Simulation summary

LiSc2TaO6 (R3) was studied in MACE-MPA-0 (machine-learned potential), where its formation energy equals -3.25 eV per atom.

Within SevenNet-0 (machine-learned potential), I1 O2 Sb1 Sn1 (I4mm) is found to have a formation energy of -1.11 eV per atom.

the niobium platinum silicide NbPtSi (P63mc) was studied in PET-OMat-S (machine-learned potential), where its formation energy equals -0.60 eV per atom.

Within rev-vdW-DF2, Bi2S2BrI (Pmm2) is found to have a formation energy of -0.62 eV per atom.

Au2NiSn (P4/mmm) was studied in PBEsol, where its formation energy equals -0.02 eV per atom.

Within PET-OMat-S (machine-learned potential), the cadmium magnesium zinc telluride Cd2MgZn3Te6 (P1) is found to have a formation energy of -0.53 eV per atom.

Ba2SrBi2 intermetallic (P-3m1) was studied in r2SCAN, where its formation energy equals -1.11 eV per atom.

the zirconium silicide Zr3Si (I4/mmm) was studied in HSE06 (remark: doubtful: it includes the strain energy of another functional's geometry), where its formation energy equals -0.33 eV per atom. As measured, Zr3Si (P42/n) has a formation enthalpy of -52 kcal/mol (single crystal, 298.15 K).

Within LDA, Ti4NiAl intermetallic (I422) is found to have a formation energy of -0.18 eV per atom.

Within r2SCAN+D3(BJ)-ATM, ReWSe3Te (P3m1) is found to have a formation energy of -0.28 eV per atom.

Within r2SCAN+rVV10, AgCu2Al intermetallic (Pmm2) is found to have a formation energy of -0.06 eV per atom.

Within r2SCAN, C3 Si2 Zr1 (P3m1) is found to have a formation energy of -0.18 eV per atom.